Simulation summary

rev-vdW-DF2 run on step in which adsorbed H2O and adsorbed Cl react to give adsorbed HCl and adsorbed OH on Mo(110) (remark: this method missed its lab check; the saddle is mainly another motion than the bond's breaking) finished: E_TS − E_IS, with the reactants adsorbed separately as the initial state = 1.33 eV
rev-vdW-DF2 run on the reaction Al(C2H5)* + H* → Al* + C2H6* on Al-terminated RuAl(100) (remark: this method missed its lab check; a lower minimum lies just before the saddle) finished: E_TS − E_IS, with the reactants adsorbed separately as the initial state = 1.35 eV
r2SCAN+rVV10//rev-vdW-DF2 run on Langmuir–Hinshelwood step acac(ad) + O(ad) → CH3C(O)CC(CH3)O(ad) + OH(ad) on Ir(211), acac: acetylacetonate (remark: the same calculation in rev-vdW-DF2 missed its lab check; a much lower path may exist) finished: E_TS − E_IS, with the reactants adsorbed separately as the initial state = 2.01 eV
optB88-vdW//rev-vdW-DF2 run on step in which adsorbed CH3C(O)NCH2 and adsorbed O react to give adsorbed CH3C(O)NCH and adsorbed OH on Cu(111) (remark: the same calculation in rev-vdW-DF2 missed its lab check) finished: E_TS − E_IS, with the reactants adsorbed separately as the initial state = 1.05 eV
RPBE//rev-vdW-DF2 run on step in which adsorbed CCH2OH and adsorbed O react to give adsorbed CCHOH and adsorbed OH on Ru(0001) finished: E_TS − E_IS, with the reactants adsorbed separately as the initial state = 1.27 eV
r2SCAN+rVV10//rev-vdW-DF2 run on reaction MoOCl4* + SiH3* → MoOCl3* + SiH3Cl* on the Si-terminated tetragonal MoSi2(112) surface (remark: the same calculation in rev-vdW-DF2 missed its lab check; the surface itself rearranges; the path may rise further; only an estimate, as no saddle converged) finished: E_TS − E_IS, with the reactants adsorbed separately as the initial state = 0.62 eV
optB88-vdW//rev-vdW-DF2 run on step in which adsorbed RhF6 and adsorbed Al react to give adsorbed RhF5 and adsorbed AlF on Rh(111) (remark: the same calculation in rev-vdW-DF2 missed its lab check; the barrier may be too low, as DFT didn't follow the whole path; a lower minimum lies just before the saddle) finished: E_TS − E_IS, with the reactants adsorbed separately as the initial state = 0.13 eV
rev-vdW-DF2 run on reaction Ti(N(CH3)2)2* + H* → Ti(N(CH3)2)* + HN(CH3)2* on Si/Ti-terminated Ti5Si3(0001) (remark: this method missed its lab check; the program warned about an electronic state; the saddle is only one stage's, and another may be higher; DFT didn't follow the whole path) finished: E_TS − E_IS, with the reactants adsorbed separately as the initial state = 2.14 eV
rev-vdW-DF2 run on surface reaction Ti(CH3CH(CH2)CH3)F3(ads) + H(ads) → TiF3(ads) + CH3CH(CH3)CH3(ads) on aluminum-terminated Al3Ti(110) (remark: this method missed its lab check) finished: E_TS − E_IS, with the reactants adsorbed separately as the initial state = 0.77 eV
r2SCAN+rVV10//rev-vdW-DF2 run on reaction Ti(CH3CH(CH3)O)2* + H* → Ti(CH3CH(CH3)O)* + CH3CH(CH3)OH* on N/Ti-terminated TiN(100) (remark: the same calculation in rev-vdW-DF2 missed its lab check) finished: E_TS − E_IS, with the reactants adsorbed separately as the initial state = 2.54 eV
r2SCAN+rVV10//rev-vdW-DF2 run on *Ta(NH2)Cl2 + *H → *Ta(NH2)Cl + *HCl step over N-terminated ε-phase TaN(10-11) (remark: the same calculation in rev-vdW-DF2 missed its lab check; a much lower path may exist; the saddle is mainly another motion than the bond's breaking; a reactant or product has no intact minimum) finished: E_TS − E_IS, with the reactants adsorbed separately as the initial state = 3.37 eV
optB88-vdW//rev-vdW-DF2 run on reaction TaCp(CO)4* + H* → Ta(CO)4* + CpH* on Al-terminated Al3Ta(110) (remark: the same calculation in rev-vdW-DF2 missed its lab check; the surface itself rearranges; only an estimate, as no saddle converged) finished: E_TS − E_IS, with the reactants adsorbed separately as the initial state = 1.90 eV
rev-vdW-DF2 run on formation of TiCl3* and HCl* from TiCl4* and H* on Al-terminated γ-TiAl(110) (remark: this method missed its lab check) finished: E_TS − E_IS, with the reactants adsorbed separately as the initial state = 2.27 eV
RPBE//rev-vdW-DF2 run on the reaction IrCl3* + SiCl3* → IrCl2* + SiCl4* on Si-terminated IrSi(011) (axes b < a < c) (remark: a bond is so stretched that an adsorbate may be little more than its pieces; the barrier may be far too high, as the path may not begin at the reactant's lowest pose; the path may not begin at the reactant's pose; further bonds break past the saddle) finished: E_TS − E_IS, with the reactants adsorbed separately as the initial state = 1.75 eV
r2SCAN+rVV10//rev-vdW-DF2 run on reaction AlH(CH3)2I* + Cu* → Al(CH3)2I* + CuH* on Al-terminated θ-CuAl2(001) (remark: the same calculation in rev-vdW-DF2 missed its lab check; the surface itself rearranges; only an estimate, as no saddle converged) finished: E_TS − E_IS, with the reactants adsorbed separately as the initial state = 0.67 eV
r2SCAN+rVV10//rev-vdW-DF2 run on surface reaction RhCl(CO)2(ads) + H(ads) → Rh(CO)2(ads) + HCl(ads) on Al/Rh-terminated RhAl(110) (remark: the same calculation in rev-vdW-DF2 missed its lab check; only an estimate, as no saddle converged) finished: E_TS − E_IS, with the reactants adsorbed separately as the initial state = 1.88 eV
RPBE//rev-vdW-DF2 run on the reaction Sc(Me-amd)Cp2* + H* → Sc(Me-amd)(Cp)* + CpH* on Al/Sc-terminated Al3Sc(111), Me-amd: N,N'-dimethylacetamidinate (remark: the path may rise further; only an estimate, as no saddle converged) finished: E_TS − E_IS, with the reactants adsorbed separately as the initial state = 1.45 eV
optB88-vdW//rev-vdW-DF2 run on step in which adsorbed WCl6 and adsorbed Zn react to give adsorbed WCl5 and adsorbed ZnCl on W(110) (remark: the same calculation in rev-vdW-DF2 missed its lab check; only an estimate, as no saddle converged; the top lies below the separated reactants or products) finished: E_TS − E_IS, with the reactants adsorbed separately as the initial state = -0.04 eV
r2SCAN+rVV10//rev-vdW-DF2 run on reaction Mo((CH3)3CNH)((CH3)3CN)(NH)* + H* → Mo((CH3)3CN)(NH)* + (CH3)3CNH2* on Mo/N-terminated β-Mo2N(001) (remark: the same calculation in rev-vdW-DF2 missed its lab check) finished: E_TS − E_IS, with the reactants adsorbed separately as the initial state = 1.90 eV
RPBE//rev-vdW-DF2 run on surface reaction H2O(ads) + I(ads) → HI(ads) + OH(ads) on Ni/Si-terminated NiSi(111) finished: E_TS − E_IS, with the reactants adsorbed separately as the initial state = 0.67 eV
RPBE//rev-vdW-DF2 run on step in which adsorbed NH3 and adsorbed F react to give adsorbed NH2 and adsorbed HF on Co(0001) finished: E_TS − E_IS, with the reactants adsorbed separately as the initial state = 0.87 eV
optB88-vdW//rev-vdW-DF2 run on reaction Ni(dmap)* + H* → Ni* + Hdmap* on Al/Ni-terminated NiAl(110), Hdmap: 1-dimethylamino-2-propanol, dmap: 1-dimethylamino-2-propoxide (remark: the same calculation in rev-vdW-DF2 missed its lab check) finished: E_TS − E_IS, with the reactants adsorbed separately as the initial state = 1.68 eV
rev-vdW-DF2 run on reaction SiCH3* + H* → CH4* + Si* on Si-terminated TiSi(210) (axes b < c < a) (remark: this method missed its lab check; a lower path, on which other bonds change too, may exist) finished: E_TS − E_IS, with the reactants adsorbed separately as the initial state = 2.09 eV
rev-vdW-DF2 run on reaction Ni(iPr-dad)2* + O* → Ni(CH3CH(CH3)NCHCHNC(CH3)CH3)(iPr-dad)* + OH* on Ni(111), iPr-dad: 1,4-diisopropyl-1,4-diazabutadiene (remark: this method missed its lab check; a lower minimum lies just before the saddle) finished: E_TS − E_IS, with the reactants adsorbed separately as the initial state = 0.11 eV